cubic CaF2, cobalt at the calcium position | r²SCAN (remark: this charge state isn't settled) | r_min(Co–F), charge state q = +2: 1.79 Å | off-center displacement of Co (charge state +2): 0.45 Å | r_min(Co–F), charge state q = +1: 1.90 Å | off-center displacement of Co (charge state +1): 0.16 Å | r_min(Co–F), charge state q = -1: 2.01 Å | off-center displacement of Co (charge state -1): 0.90 Å